We ran DFT-PBEsol on Lu$_2$SnC (No. 166) and found that its shear modulus G is 61 GPa and its tensile modulus is 149 GPa.

We ran DFT-r2SCAN on Rb3K3BaHfNb6O21 (R3) and found that its shear modulus G is 46 GPa and its tensile modulus is 123 GPa.

We ran r²SCAN+rVV10 on ScAsTe3 (C2/m) and found that its shear modulus G is 18 GPa and its tensile modulus is 45 GPa.

We ran DFT-r2SCAN on Ni$_3$Ga$_4$Ge$_4$ (No. 215) and found that its shear modulus G is 52.6 GPa and its tensile modulus is 135 GPa.